formula; symmetry; system; theory; remark; result
SeF₄; P2₁; external pressure of 0.5 GPa; HSE06+D3(BJ); "doubtful: it relaxed to a cell whose proportions differ from the given one's by over 8%; without LO-TO splitting"; top zone-centre optical mode 754 1/cm
Ba4ZnCd3Sn4; Imm2; -; DFT (PBEsol); doubtful: the cell and its end members may not have kept one structure; mixing energy relative to BaZnSn and BaCdSn in the P63/mmc structure 5.438 meV per atom
PrAuPb; P63mc; -; DFT (PBEsol); -; volume per atom 25.3 A^3/atom
SrAgO2; C2/m; +1.2% uniaxial strain along [001]; HSE06 hybrid DFT; -; theoretical VBM–CBM gap 1.53 eV